DFT results

Q: What does r²SCAN-D4//ωB97X-D3(BJ) give for the gas-phase dissociation AlMe3(NCMe) → AlMe3 + MeCN (NCMe: acetonitrile) (remark: not checked against measurements)?
A: The bond dissociation energy at 0 K is 0.78 eV.